formula, space group, method, remark, position of the strongest Raman peak (HSE06) [cm⁻¹]
rhombohedral potassium hexafluororuthenate(V) (KRuF6), R-3m, HSE, with a line 70% as strong at 269 cm⁻¹, 675